Simulation summary

Q: What does r2SCAN+rVV10 give for wurtzite-type Al0.83Sc0.17N containing O at 12.5% of anion sites and charge-balancing cation vacancies at 4.17% of cation sites (cell and ions relaxed to zero stress, single Al38Sc8N42O6 SQS cell) (remark: not checked against measurements)?
A: The a-axis length is 3.185 angstrom and the lattice parameter c is 4.966 angstrom.

Task: estimate the PBEsol result for anatase TiO2 co-doped with 1 Al on Ti and 1 Cl on O sites per 8 formula units (relaxed to zero stress, lowest-energy configuration sampled, SG P1, axes as in ideal anatase, a ≤ b) (remark: not checked against measurements).
Answer: unit-cell dimension a 3.742 angstrom, lattice constant b 3.905 angstrom, c 9.484 angstrom, Vf.u. 34.65 Å^3 and maximum angular distortion of the unit cell from 90° 0.3 °

Q: What does r²SCAN give for h-BN-like Al0.75Sc0.25N with 8.33% Y substitution on the cation sublattice, layers constrained to be planar (cell and ions relaxed to zero stress, single Al32Sc12Y4N48 SQS cell) (remark: not checked against measurements)?
A: The a-axis length is 3.458 angstrom and the lattice parameter c is 4.351 angstrom.

Q: What does LDA give for neodymium-doped zinc blende AlN, 16.7 at.% on the cation sublattice (cell and ions relaxed to zero stress, single Al40Nd8N48 SQS cell) (remark: not checked against measurements)?
A: The a-axis length is 4.509 angstrom.

Q: What does r2SCAN+rVV10 give for polar orthorhombic (Pca21) Hf0.5Zr0.5O2 with Gd on 12.5% of the cation sites and compensating vacancies on 3.12% of the O sites (film orientation (111), 0% biaxial strain, Hf14Zr14Gd4O62 simulation cell, one quasi-random structure) (remark: not checked against measurements)?
A: The a-axis length is 5.261 angstrom, the b is 5.095 angstrom and the lattice parameter c is 5.145 angstrom.

Task: estimate the r2SCAN+rVV10 result for perovskite-type SrTiO3 ((001) film clamped to the lattice of BaSnO3, space group Ima2, pseudocubic axes a ≤ b) (remark: not checked against measurements).
Answer: unit-cell dimension a 4.121 angstrom, lattice constant b 4.121 angstrom, c 3.744 angstrom, Vf.u. 63.59 Å^3 and average bond angle at the anions bridging octahedra 163.8 °

Q: What does r²SCAN give for (Be, O)-codoped AlN in the layered hexagonal structure (buckling fixed at zero, 8.33% cation and 8.33% anion substitution, respectively) (cell and ions relaxed to zero stress, single Al44Be4N44O4 SQS cell) (remark: not checked against measurements)?
A: The a-axis length is 3.264 angstrom and the lattice parameter c is 4.141 angstrom.

Task: estimate the r²SCAN result for Ca2Pt2Cd in Immm (axes a < b < c).
Answer: unit cell dimension a 4.443 angstrom, lattice constant b 5.879 angstrom and c 8.527 angstrom

Task: estimate the r2SCAN+rVV10 result for wurtzite GaN with Mg on 8.33% of the cation sites and Zr on 8.33% of the cation sites ((0001) film at -2% biaxial strain, one quasi-random Ga40Mg4Zr4N48 cell) (remark: not checked against measurements).
Answer: a-axis length 3.168 angstrom and lattice parameter c 5.261 angstrom

Task: estimate the PBEsol result for wurtzite AlN with Mg on 8.33% of the cation sites and Ti on 8.33% of the cation sites ((0001) film at 0% biaxial strain, one quasi-random Al40Mg4Ti4N48 cell) (remark: not checked against measurements).
Answer: a-axis length 3.156 angstrom and lattice parameter c 4.983 angstrom

Q: What does r²SCAN give for layered hexagonal (held flat) GaN with Ca on 4.17% of the cation sites and Ti on 4.17% of the cation sites (stress-free, one quasi-random Ga44Ca2Ti2N48 cell) (remark: not checked against measurements)?
A: The a-axis length is 3.339 angstrom and the lattice parameter c is 4.707 angstrom.

Task: estimate the PBEsol result for Pca2₁ ZrO2 with La on 12.5% and Nb on 12.5% of the cation sites (cell and ions relaxed to zero stress, single Zr24La4Nb4O64 SQS cell) (remark: not checked against measurements; the polar phase is strongly distorted).
Answer: a-axis length 5.344 angstrom, b 5.114 angstrom and lattice parameter c 5.160 angstrom